GGA-PBEsol run on α-Ti (P63/mmc), He migration by the interstitial mechanism, path: the lowest for long-range travel (remark: a rival form or path lies close; it may have changed its form; this method missed its lab check) finished: migration energy at +2% biaxial strain in the (001) plane = 0.280 eV